Calculated properties

Crystal & System & Functional & Remark & Result \\
\hline
near-interfacial V_O in an amorphous Al$_2$O$_3$/SiO$_2$ bilayer, both layers amorphous & 4.4 Å into the amorphous Al2O3 from interface 1, at a site bonded to 3 Al, Fermi level at the VBM of amorphous Al2O3, against O2 molecules & HISS & one site in one model; not converged with the cell's size; a lower structure may be missing; not checked against measurements & ΔE$_f$, charge state +2 -2.29 eV \\
surface-bound SiI$_2$CH$_2$CHCH$_2$ on IrSi (011) in the b < a < c axis setting, Si-terminated & - & optB88-vdW//rev-vdW-DF2 & the same calculation in rev-vdW-DF2 missed its lab check; some starts fell apart, so it may be short-lived & reaction energy of formation from gaseous CH$_4$, SiH$_4$, HI and H$_2$ -1.18 eV \\
COH on the Co/Si-terminated (100) surface of CoSi & - & RPBE//rev-vdW-DF2 & the same calculation in rev-vdW-DF2 missed its lab check & ΔE$_f$ (vs. CH$_4$(g), H$_2$O(g), H$_2$(g)) 2.68 eV \\
CCHCHCHCO adsorbed on Rh(211) & - & rev-vdW-DF2 & this method missed its lab check & ΔE$_f$ (vs. CH$_4$(g), H$_2$O(g), H$_2$(g)) 4.38 eV \\
interstitial Cl in amorphous In-Zn oxide (In:Zn = 1:1) & at a site where it rests at charge -1 as a chloride ion, with Cl bonded to In at 2.51 Å, Zn at 2.57 Å, Zn at 2.69 Å, Zn at 2.75 Å, Fermi level at the conduction band minimum, against ½Cl2 & DD-PBE0 & a learned potential made the glass; not checked against measurements; one site in one model & ΔE$_f$ (charge -1) -0.19 eV \\
CH$_3$C(CH$_3$)CHC(CH$_3$)CH$_3$ adsorbed on the Ru(0001) surface & - & optB88-vdW//rev-vdW-DF2 & the same calculation in rev-vdW-DF2 missed its lab check; some starts fell apart, so it may be short-lived & formation energy relative to CH$_4$(g) and H$_2$(g) 3.84 eV \\
single H2O inserted into amorphous In-Ga-Zn oxide (1:1:2 cation ratio) as an intact molecule or an OH pair & at a site beside a void where it rests at charge 0 as two hydroxyls, with O bonded to Ga at 1.89 Å, Zn at 2.05 Å, and O bonded to Ga at 1.91 Å, In at 2.11 Å, Fermi level at the conduction band minimum, against water vapour & DFT-HSE06 & a learned potential made the glass; not checked against measurements, and a related check on crystals missed; without dispersion; one site in one model & ΔE$_f$ (charge 0) -1.10 eV \\
near-interfacial V_O in an amorphous Al$_2$O$_3$/InGaZn$_4$O$_7$ bilayer, both layers amorphous & 0.2 Å into the amorphous Al2O3 from interface 1, at a site bonded to 1 Al + 1 Ga + 2 Zn, Fermi level at the VBM of amorphous InGaZn4O7, against O2 molecules & HISS & one site in one model; a nearby site is lower; a lower state of another sort isn't counted; not checked against measurements & ΔE$_f$, charge state +1 2.36 eV \\
nitrogen-on-oxygen substitutional defect in InGaZnO$_4$ (amorphous) & at an O site originally bonded to In at 2.05 Å, In at 2.06 Å, In at 2.12 Å, Fermi level at the conduction band minimum, against ½N2 and ½O2 & DD-PBE0 & a learned potential made the glass; not checked against measurements, and a related check on crystals missed; a single hole may be bound too weakly; one site in one model & ΔE$_f$ (charge 0) 4.63 eV \\
hydrogen interstitial near the heterointerface of an amorphous Al$_2$O$_3$ film on amorphous InGa$_3$Zn$_2$O$_8$ & 4.1 Å into the amorphous Al2O3 from interface 2, bonded to 1 O at charge +1, bonded to 2 Al at charge -1, Fermi level at the VBM of amorphous InGa3Zn2O8, against H2 molecules & DFT-HSE06 & one site in one model; not checked against measurements & ΔE$_f$, charge state +1 -2.92 eV \\
SiHN(C(CH3)(NCH3))(CH3) adsorbed on Co(0001) & - & RPBE//rev-vdW-DF2 & the same calculation in rev-vdW-DF2 missed its lab check & reaction energy of formation from gaseous CH$_4$, NH$_3$, SiH$_4$ and H$_2$ 4.92 eV \\
N(CH$_3$)$_2$ adsorbed on the Mo(111) surface & - & RPBE//rev-vdW-DF2 & the same calculation in rev-vdW-DF2 missed its lab check & ΔE$_f$ (vs. CH$_4$(g), NH$_3$(g), H$_2$(g)) 1.78 eV \\